{"compound": "rhombohedral In2C3N6 (01-12) surface", "space_group": "R-3c", "method": "r²SCAN", "ionization energy [eV]": 6.64}
{"compound": "orthorhombic Mo3Al2O12 (100) surface", "space_group": "Pbcn", "method": "r²SCAN", "ionization energy [eV]": 8.49}
{"compound": "dimorphite (As4S3)", "space_group": "Pnma", "system": "(010) surface", "method": "r²SCAN+rVV10", "ionization energy [eV]": 6.03}
{"compound": "cubic CuBC4N4 (110) surface", "space_group": "P-43m", "method": "r²SCAN", "ionization energy [eV]": 7.28}
{"compound": "monoclinic Cr2Rb2O7 (100) surface", "space_group": "C2/c", "system": "no spin", "method": "r²SCAN", "ionization energy [eV]": 7.19}
{"compound": "orthorhombic InScN2 (010) surface", "space_group": "Pmc2_1", "method": "r²SCAN", "ionization energy [eV]": 5.31}
{"compound": "hexagonal ZnKAs (0001) surface", "space_group": "P6_3/mmc", "method": "r²SCAN+rVV10", "ionization energy [eV]": 1.05}
{"compound": "hexagonal MoZnN2 (0001) surface", "space_group": "P6_3/mmc", "method": "r²SCAN", "ionization energy [eV]": 4.17}